First-principles data

CuBaO2 in Cmmm, +0.8% uniaxial deformation along [010]
functional: HSE12s
total energy per atom referenced to zero strain: 0.728 meV per atom
longitudinal stress in uniaxial tension (+) or compression (−): 1.923 GPa

C20H16Br2 in P-1
functional: r2SCANh
computed electronic band gap: 4.11 eV

C2H9N4O4As in Cc, P = 1.5 GPa
functional: rVV10
remark: without LO-TO splitting
top zone-centre optical mode: 3414 cm^-1

Pb3Zn3SeTe5 in P2/m
functional: HSE06
computed electronic band gap: 0.00 eV

Al6PSb5 in Pmmm
functional: LAK
density of states within about 0.4 eV of the Fermi energy: 0.443 states/eV per atom

PtCoLa2C in P4/mmm
functional: MACE-MPA-0 (machine-learned potential)
compression modulus: 103 GPa

BiTe in F-43m
functional: PBEsol
remark: doubtful
density of states within about 0.2 eV of the Fermi energy: 0.817 states/eV per atom
avg. Fermi velocity v_F: 6.263 10⁵ m/s

In3La in Pm-3m
functional: PBEsol
lowest zone-centre optic mode frequency (negative when imaginary): 73.72 cm^-1